formula	symmetry	method	result
Mg$_3$MnTe$_4$	P-4m2	HSE06	theoretical least direct gap 3.28 eV
AgClF	C2/c	HSE06	theoretical least direct gap 1.65 eV; density 4.31 g/cm³; energy above competing phases 38 meV/atom
Fe$_6$GaTi$_5$O$_{18}$	P1	r2SCAN+U	theoretical least direct gap 1.81 eV
Ag$_2$CdSiSeS$_3$	Cm	HSE06	theoretical least direct gap 2.00 eV